formula, case, method, remark, peak electron-impact total ionization cross section (TICS) [Å²], electron energy at the peak of the ionisation cross section [eV]
gaseous Sn(SiH3), name: (silyl)tin, binary-encounter-Bethe (BEB) theory on Hartree-Fock orbitals with an ωB97M-V threshold, not checked against measurements, 10.0, 48
gaseous LiI, name: lithium iodide, binary-encounter-Bethe (BEB) theory on Hartree-Fock orbitals with an ωB97M-V threshold, not checked against measurements, 9.42, 43
gaseous Ru(MeCp)2, name: bis(methylcyclopentadienyl)ruthenium, binary-encounter-Bethe (BEB) theory on Hartree-Fock orbitals with an ωB97M-V threshold, not checked against measurements; Hartree-Fock's electronic state may differ from DFT's, 32.7, 74
gaseous W(OH), name: hydroxotungsten, binary-encounter-Bethe (BEB) theory on Hartree-Fock orbitals with an ωB97M-V threshold, not checked against measurements; Hartree-Fock's electronic state may differ from DFT's; a ground state's spin is unsure, 7.36, 66
gaseous SbF3, name: antimony trifluoride, binary-encounter-Bethe (BEB) theory on Hartree-Fock orbitals with an ωB97M-V threshold, not checked against measurements, 5.97, 106
gaseous Ti(O)H2, name: dihydridooxotitanium, binary-encounter-Bethe (BEB) theory on Hartree-Fock orbitals with an ωB97M-V threshold, not checked against measurements; Hartree-Fock's electronic state may differ from DFT's, 5.89, 76
gaseous SeEtF, name: ethylfluoroselenium, binary-encounter-Bethe (BEB) theory on Hartree-Fock orbitals with an ωB97M-V threshold, not checked against measurements, 9.97, 77
gaseous CaF2, name: calcium difluoride, binary-encounter-Bethe (BEB) theory on Hartree-Fock orbitals with an ωB97M-V threshold, not checked against measurements, 5.24, 95